First-principles data

Calculations on CdMnSn2O6 (R3) with DFT-r2SCAN yield a min. optical phonon freq. (Γ point) of 118 cm⁻¹.

Calculations on Li2SrZn2Si2 (R-3m) with DFT-PBEsol yield a min. optical phonon freq. (Γ point) of 71 cm⁻¹, a highest zone-centre vibrational wavenumber excluding the longitudinal-optical (LO) shift of 372 cm⁻¹ and a ν(Sr) for oscillation in unison with its own images of 103.7 cm⁻¹.

With r2SCAN+rVV10, we obtain for chalcopyrite AgAlTe2 a min. optical phonon freq. (Γ point) of 29 cm⁻¹, a highest zone-centre vibrational frequency including the LO shift of 332 cm⁻¹ and a maximum principal static relative permittivity of 9.43.

With r2SCAN+D4, we obtain for δ-GaSe (P63mc) a min. optical phonon freq. (Γ point) of 12 cm⁻¹, a highest zone-centre vibrational frequency including the LO shift of 310 cm⁻¹ and a maximum principal static relative permittivity of 10.29.

With r2SCAN+U, we obtain for monoclinic Gd2Mo3O12 a min. optical phonon freq. (Γ point) of 48 cm⁻¹.

Calculations on Sr4V4O11 (C2/m) with DFT-r2SCAN yield a min. optical phonon freq. (Γ point) of -115 cm⁻¹.

Calculations on Bi2CuFeO6 (R3) with r2SCAN+U yield a min. optical phonon freq. (Γ point) of 81 cm⁻¹.